When an atomically thin sheet of HfTe5 (Cm) (1 ML) is calculated with r2SCAN+D3(BJ), the ionization potential (IP) is 4.92 eV.
We ran TASK on the (11-20) surface of RbCdIrCl6 (P312) (9.8 Å film) and found that its ionization potential (IP) is 6.52 eV.
When a neutral Se-site vacancy (site 1 of 4) in a sheet of In7GaSe8 (32-site supercell) is calculated with r2SCAN+D3(BJ)-ATM (remark: doubtful), the ionization potential (IP) is 5.53 eV.
We ran LDA on an atomically thin sheet of RhSbSe4 (C2/m) (2L) and found that its ionization potential (IP) is 5.74 eV.
We ran HSE12 on a (11-20) slab of RbCaCO3F (P-6m2) (thickness t = 12.8 Å) and found that its ionization potential (IP) is 7.04 eV.
We ran optB88-vdW on a (1 0 0) slab of CaMgSi2P4 (I-4) (thickness t = 6.3 Å) and found that its ionization potential (IP) is 5.73 eV.
We ran LDA on a (0 1 0) slab of CuZnGaSe3 (Cm) (thickness t = 5.9 Å) and found that its ionization potential (IP) is 5.42 eV.
We ran rVV10 on an atomically thin sheet of PbMn2Br6 (C2/m) (2L) and found that its ionization potential (IP) is 6.18 eV.